{"compound": "clean NiAl(110)", "system": "surface Al atom (bonded to 6 Ni and 4 Al, and to C of the adsorbate; level with the adsorbate-free surface's top heavy atom) beside reacted GaMe3 (split into C2H6Ga (on Ni) and CH3 (on Al and Ni)), adsorption density 1.08 nm⁻²", "method": "r2SCAN+rVV10", "remark": "other products may be lower", "smallest bonded Al–Ni distance [Å]": 2.44, "maximum Al–Ni bond length [Å]": 2.52, "shortest Al–Al bond length [Å]": 2.85, "largest bond length d(Al–Al) [Å]": 2.97, "Al–C bond length to the adsorbate [Å]": 2.16}